First-principles data

With MACE-MPA-0 (machine-learned potential), we obtain for CoPd in R-3m a cell volume per atom of 13 Å3/atom.
Calculations on the WMo2(110) surface in I4/mmm (slab thickness = 11.1 Å) with DFT-PBEsol yield a γ_surf of 3.3 J/m^2.
Calculations on the NaC(110) surface in I41/acd (slab thickness = 11.9 Å) with HSE06@PBE yield a calculated band gap of 4.4 eV.
Calculations on a nanosheet of CrOCl with DFT-HSE06 yield an E_vac − E_VBM of 7.7 eV.
With DFT (LDA), we obtain for TiSiN2O in Cm a mh* (harmonic average over directions) of 1.341 m_0.
With DFT-PBE, we obtain for Si substituting for Sb (site 2 of 4) in In5AlSb6 in Pmm2 (1 in 12) a calculated HOMO-LUMO gap of 0.000 eV.
With DFT-r2SCAN, we obtain for ordered Hf0.25Zr0.25Ti0.5O2 in Pmmm a density of 5.886 g/cm³, a mean NN distance of 2.003 Å, a lattice parameter a of 3.112 Å, a unit-cell parameter b of 6.673 Å, a unit-cell parameter c of 6.705 Å and an average distance from Hf to its 6 nearest neighbors of 2.054 Å.
With DFT-PBEsol, we obtain for a nanosheet of Mo3SSe3Te2 a lattice parameter a of 3.324 Å, a unit-cell parameter b of 17.19 Å and a thickness d from the bottommost to the topmost atom of 3.691 Å.
With PBE+D3(BJ), we obtain for ordered Sb2Se0.5Te2.5 in Cm a cell volume per atom of 31 Å3/atom.
With PBE0@PBE, we obtain for the (100) surface of SiGe in I-4m2 (7.8 Å film, hydrogen-capped) a calculated band gap of 2.5 eV. As measured, Si0.5Ge0.5 (alloy, amorphous) has an optical gap of 1.45 eV (film, hydrogenated a-Si,Ge:H, about 50 at.% Ge, glow discharge, Tauc plot).
Calculations on the h-MgO(10-10) surface (slab thickness = 18.1 Å) with DFT-PBEsol yield a γ_surf of 1.2 J/m^2. In the lab, MgO (Fm-3m) shows a mean surface energy of 1.04 J/m² (powder, heat of solution).
With DFT-PBE, we obtain for the ordered Mg0.5Zn0.5Se(11-20) surface in R3m (slab thickness = 12.4 Å) a γ_surf of 0.4 J/m^2.
With DFT-PBEsol, we obtain for the FeIrAl2(110) surface in Fm-3m (slab thickness = 4.1 Å) a calculated band gap of 0.0 eV.
With DFT (LDA), we obtain for Ti2CTe2 in Fmmm a density of states within about 0.4 eV of the Fermi energy of 0.649 states/eV per atom.
With DFT-r2SCAN, we obtain for Ta on the Nb site (Ta_Nb) in C40 NbSi2 (11.1% Ta doping) a density of states within about 0.4 eV of the Fermi energy of 0.298 states/eV per atom.
Calculations on Al6P2As3Sb in Cm with GFN1-xTB (tight binding) yield a cell volume per atom of 22 Å3/atom.